Calculated properties

Ag2F3 [C2/c] by r2SCAN => vibrational free energy (50 K) 32 meV/atom, vibrational free energy (100 K) 26 meV/atom, vibrational free energy (200 K) 2 meV/atom, vibrational free energy (298 K) -31 meV/atom, vibrational free energy (600 K) -177 meV/atom, vibrational free energy (1000 K) -428 meV/atom